Computed values

Calculations on a single oxygen vacancy near the interface between (100)-oriented orthorhombic Hf₀.₅Zr₀.₅O₂ and the amorphous Al₂O₃ beneath it (5.9 Å into the orthorhombic Hf0.5Zr0.5O2 from interface 1, at a site bonded to 1 Hf + 2 Zr) with HSE (remark: one site in one model; the defect moves or rebonds away from this site; this method missed its lab check) yield a thermodynamic transition level (+2/0) with respect to the valence band maximum of orthorhombic Hf₀.₅Zr₀.₅O₂ of 4.49 eV, a (+2/0) transition level below the conduction band minimum of orthorhombic Hf₀.₅Zr₀.₅O₂ of 1.07 eV, an ε(+2/0) − E_VBM, a-Al₂O₃ of 4.28 eV and an energy from the +2/0 transition level up to the amorphous Al₂O₃ CBM of 1.16 eV.
With TASK, we obtain for the N-decorated V_O near the interface between the (100) face of orthorhombic Hf₀.₅Zr₀.₅O₂ and amorphous SiO₂ (0.7 Å into the orthorhombic Hf0.5Zr0.5O2 from interface 1) (remark: one site in one model; a metastable level in HSE06; the defect moves or rebonds away from this site; includes a wider rearrangement of the stack; the same calculation in HSE06 missed its lab check) a thermodynamic transition level (+3/+2) with respect to the valence band maximum of orthorhombic Hf₀.₅Zr₀.₅O₂ of 1.77 eV.